First-principles data

HfTeHI [R3m], neutral iodine vacancy (V_{I}), 28-atom supercell by LDA -> computed widest DOS gap near the Fermi level EF 0.611 eV, computed E_LUMO − E_HOMO 0.000 eV
In2Ga2P3As [Amm2], silicon on the indium site (Si_{In}), substitution level 1/8 by HSE06 -> computed widest DOS gap near the Fermi level EF 1.256 eV, computed E_LUMO − E_HOMO 0.000 eV
Sr2SiO4 [Fddd] by r2SCAN+rVV10 -> computed widest DOS gap near the Fermi level EF 4.611 eV, computed E_LUMO − E_HOMO 4.611 eV
In2AlAs3 [P21], iron on the aluminum site (Fe_{Al}), substitution level 1/4 by GW (G0W0 from r2SCAN) -> computed widest DOS gap near the Fermi level EF 0.995 eV, computed E_LUMO − E_HOMO 0.995 eV